Simulation summary

Compound	Symmetry	System	Theory	Remark	Formation energy (charge +1, Fermi level at VBM) [eV]	Formation energy (charge 0, Fermi level at VBM) [eV]
SrGaTaO5	C2/c, no. 15	Pm_Sr, under the most favorable growth conditions for the defect	r2SCAN with HSE06 band edges	further charges may be stable	-3.34	1.45